* Ti(CH3NCH2)(N(CH3)2)3 adsorbed on Al-terminated γ-TiAl(110): rev-vdW-DF2 longest Ti-N bond length within the adsorbate 2.39 Å, longest C-N bond length within the adsorbate 1.48 Å, Ti-C bond length within the adsorbate 2.56 Å